First-principles data

* Ti-Al compound TiAl8 (space group I4/mmm, no. 139): EAM (force field) lowest zone-centre optic mode frequency (negative when imaginary) 128.5 1/cm
* Tl2VSiO5 (space group P4/nmm, no. 129): r2SCAN meta-GGA maximum site-projected spin moment 1.000 Bohr magnetons
* MoVPt2Se8 (space group P2): r2SCAN+rVV10 (remark: doubtful) ΔHf -0.5 eV/atom
* ZrMnIrGe (space group F-43m): HISS volume 15 A^3/atom